DFT results

rhombohedral WSSe (space group R3m) by PET-MAD-S 1.6+D3(BJ) (machine-learned potential) => atomic volume 19 A^3/atom